Formula	System	Method	Remark	Result
amorphous mixed oxide of indium, gallium and zinc in the atomic proportions 4:2:3	In atom (neighbours O at 2.05, 2.06, 2.07, 2.09 and 2.52 Å; nearest metal Zn at 3.18 Å; 2.58 Å from the defect) at interstitial H (charge +1; as a hydroxyl; nearest metals In at 2.6 Å, In at 2.7 Å, In at 2.8 Å, In at 2.9 Å and Ga at 3.1 Å)	DFT-r2SCAN	not checked against measurements; a learned potential made the glass; without the cell's charged background, about 0.2 eV higher per unit of positive charge; with the core hole its sign may differ	initial-state In 1s binding energy relative to the average for indium in the defect-free film 0.21 eV; initial-state ΔBE(In 1s) vs. the same atom without the defect 0.42 eV
m-ZrO2	silicon–titanium complex (Si_Zr–Ti_Zr), charge +1, spin 1/2, about C1 symmetry, nucleus: Ti with 6 O at 1.81 to 2.29 Å, part of the defect, 4.85 Å from the atom with the most spin	r2SCAN on HSE06 geometries	transition-metal guests' couplings missed their lab check; a lower, rearranged state exists; in a test radical the isotropic part was over 25% off the all-electron value	isotropic HFCC of titanium-47 0.11 MHz; dipolar hyperfine constant T for ⁴⁷Ti (A∥ = a_iso + 2T) -0.07 MHz
interstitial H near the interface of amorphous Y2O3 on amorphous SiO2	2.0 Å into the amorphous SiO2 from interface 1, bonded to 1 O at charge +1, bonded to 1 Si at charge -1, Fermi level at the VBM of amorphous Y2O3, against H2 molecules	HISS	one site in one model; includes a wider rearrangement of the stack; the H stays a proton, with its electrons on the stack's own atoms; not checked against measurements	defect formation energy E_f for q = 0 1.91 eV
thermal atomic layer deposition of MoSi2 on the Si-terminated (10-11) surface of hexagonal MoSi2 using sequential MoF6, SiHCl3 and H2 pulses	doses: 10 Pa for 2 s then 100 Pa for 10 s then 100 Pa for 10 s, with 5 s purges	a mean-field microkinetic model on optB88-vdW//rev-vdW-DF2 (worse than guessing on published processes)	this model missed its lab check; saturation is unsure, as dense layers rebuild the surface; self-limited growth, off the film's composition	net Mo deposition per ALD cycle at 300 °C 0.24 atoms/nm²; net Si deposition per ALD cycle at 300 °C 0.00 atoms/nm²; net Mo deposition per ALD cycle at 400 °C 0.96 atoms/nm²; net Si deposition per ALD cycle at 400 °C 0.00 atoms/nm²